Simulation summary

## Ag1 As1 Cs2 (Cmcm), +3% isotropic strain within the (001) plane
r2SCAN meta-GGA results
lowest optical-branch frequency at the BZ center (negative for an imaginary mode): 34.77 1/cm
mean high-frequency relative permittivity: 6.159
zero-frequency electronic refractive index (directional average): 2.482

## Mg1 P1 Rb1 (P4/nmm)
PET-OMat-S (machine-learned potential) results
lowest optical-branch frequency at the BZ center (negative for an imaginary mode): 70.25 1/cm
directionally averaged lattice thermal conductivity κL at 300 K: 2.782 W m-1 K-1
300 K lattice thermal conductivity (LTC) transverse to the c axis: 3.700 W m-1 K-1
c-axis κ_lat at 300 K: 0.947 W m-1 K-1
orientation-averaged phonon thermal conductivity at 300 K for isotopically pure material: 2.815 W m-1 K-1

## K2 Pd1 Se2 (Immm)
DFT (PBEsol) results
lowest optical-branch frequency at the BZ center (negative for an imaginary mode): 64.77 1/cm

## ordered In0.8Ga0.2P0.2As0.8 (R3m), +4.5% biaxial strain parallel to (0001), zero out-of-plane strain
r2SCAN meta-GGA results
lowest optical-branch frequency at the BZ center (negative for an imaginary mode): 35.82 1/cm

## Al2 La1 Mg1 Pt2 (P-3m1)
SevenNet-l3i5 (machine-learned potential) results
lowest optical-branch frequency at the BZ center (negative for an imaginary mode): 60.58 1/cm

## B1 In1 Nb1 Ti2 (P4/mmm)
DFT (PBEsol) results
lowest optical-branch frequency at the BZ center (negative for an imaginary mode): 126.7 1/cm
basal-plane resistivity due to electron-phonon scattering at 300 K: 91.40 μΩ·cm
ρc (phonon-limited, 300 K): 72.30 μΩ·cm
electron-phonon coupling strength λ: 0.632
electronic mean free path at T = 300 K: 2.049 nm

## Ba1 Cu2 Mg1 O8 V2 (P-3)
DFT (PBEsol) results
lowest optical-branch frequency at the BZ center (negative for an imaginary mode): 80.55 1/cm
mean high-frequency relative permittivity: 5.897
zero-frequency electronic refractive index (directional average): 2.428

## Al2 Mo1 Ni1 (Fm-3m)
BEEF-vdW results
lowest optical-branch frequency at the BZ center (negative for an imaginary mode): 183.7 1/cm

## Co1 Ga1 Pt1 Ti1 (I-4m2)
MACE-MPA-0 (machine-learned potential) results
lowest optical-branch frequency at the BZ center (negative for an imaginary mode): 104.5 1/cm

## B2 PdAl, +2.25% shear deformation between [110] and [001]
MACE-MPA-0 (machine-learned potential) results
lowest optical-branch frequency at the BZ center (negative for an imaginary mode): 195.8 1/cm

## Se4 Te2 Ti2 V1 (C2/m)
r2SCAN+rVV10 results
lowest optical-branch frequency at the BZ center (negative for an imaginary mode): 93.93 1/cm

## Al3 Ca3 In2 Zn1 (P-62m)
SevenNet-0 (machine-learned potential) results
lowest optical-branch frequency at the BZ center (negative for an imaginary mode): 71.41 1/cm

## Ge1 S1 Y1 (P4/nmm)
HSE06 hybrid DFT results
lowest optical-branch frequency at the BZ center (negative for an imaginary mode): -56.90 1/cm

## Ba1 In3 Mg1 (I-4m2)
SevenNet-0 (machine-learned potential) results
lowest optical-branch frequency at the BZ center (negative for an imaginary mode): 25.72 1/cm

## ordered Cd0.5Zn0.5Se0.5Te0.5 (Cc)
DFT-LDA results
lowest optical-branch frequency at the BZ center (negative for an imaginary mode): 45.85 1/cm

## O3 Pb1 Sn1 (C2/m)
r2SCAN+rVV10 results
lowest optical-branch frequency at the BZ center (negative for an imaginary mode): 55.83 1/cm

## CuMoO4-III (P-1), -1.5% biaxial strain in the (010) plane
DFT (PBEsol) results
remark: not the ground state
lowest optical-branch frequency at the BZ center (negative for an imaginary mode): 101.5 1/cm

## I2 O4 Pb3 Te1 (Amm2)
DFT (PBEsol) results
lowest optical-branch frequency at the BZ center (negative for an imaginary mode): 51.88 1/cm
mean high-frequency relative permittivity: 7.179
zero-frequency electronic refractive index (directional average): 2.679

## Ru1 Zr2 (P-3m1), using the Ta2Ru cell parameters
PET-MAD-S 1.6 (machine-learned potential) results
lowest optical-branch frequency at the BZ center (negative for an imaginary mode): 130.7 1/cm

## Fe2 In1 Nb1 (Fm-3m), +1% isotropic strain within the (110) plane
r2SCAN meta-GGA results
lowest optical-branch frequency at the BZ center (negative for an imaginary mode): 186.5 1/cm

## Ag1 Zn1 Zr1 (I4mm)
DFT (PBEsol) results
lowest optical-branch frequency at the BZ center (negative for an imaginary mode): 127.4 1/cm

## Al2 N1 P1 (R3m)
N12 results
lowest optical-branch frequency at the BZ center (negative for an imaginary mode): 155.8 1/cm

## Sc1 Sn1 Y1 (P4/nmm)
DFT (PBEsol) results
lowest optical-branch frequency at the BZ center (negative for an imaginary mode): 74.74 1/cm
basal-plane resistivity due to electron-phonon scattering at 300 K: 64.22 μΩ·cm
ρc (phonon-limited, 300 K): 81.68 μΩ·cm
electron-phonon coupling strength λ: 0.255
electronic mean free path at T = 300 K: 3.618 nm

## Ce1 Co1 Ge3 (I4mm)
DFT (PBEsol) results
lowest optical-branch frequency at the BZ center (negative for an imaginary mode): 110.3 1/cm

## BeHgGe2P4 (I-4)
HSE06 hybrid DFT results
lowest optical-branch frequency at the BZ center (negative for an imaginary mode): 79.02 1/cm

## zinc-blende GaN (F-43m), +2.4% biaxial strain in the (110) plane
PBEsol+D3(BJ) results
lowest optical-branch frequency at the BZ center (negative for an imaginary mode): 507.5 1/cm
mean high-frequency relative permittivity: 6.162
zero-frequency electronic refractive index (directional average): 2.482
measured: unstrained GaN (zinc blende, F-43m): electronic permittivity = 5.35 (single crystal, 300 K), refractive index = 2.3 (infrared)

## Si5 Sn1 (C2/m)
MACE-MPA-0 (machine-learned potential) results
lowest optical-branch frequency at the BZ center (negative for an imaginary mode): 65.69 1/cm

## PdCo8 (I4/mmm), +2% biaxial strain in the (001) plane
DFT (PBEsol) results
lowest optical-branch frequency at the BZ center (negative for an imaginary mode): 136.8 1/cm

## Cu2ZnGeTe4 (I-4), -0.5% biaxial strain in the (001) plane
DFT (PBEsol) results
lowest optical-branch frequency at the BZ center (negative for an imaginary mode): 52.86 1/cm

## Au1 Cd1 Zr2 (P4mm)
DFT (PBEsol) results
lowest optical-branch frequency at the BZ center (negative for an imaginary mode): 103.9 1/cm
basal-plane resistivity due to electron-phonon scattering at 300 K: 21.29 μΩ·cm
ρc (phonon-limited, 300 K): 60.07 μΩ·cm
electron-phonon coupling strength λ: 0.274
electronic mean free path at T = 300 K: 7.817 nm

## Cl4 Hg1 Ti2 (C2/m), 2 GPa
r2SCAN+rVV10 results
lowest optical-branch frequency at the BZ center (negative for an imaginary mode): 17.90 1/cm

## C1 V2 Zr1 (Cmcm)
HSE06 hybrid DFT results
lowest optical-branch frequency at the BZ center (negative for an imaginary mode): 146.4 1/cm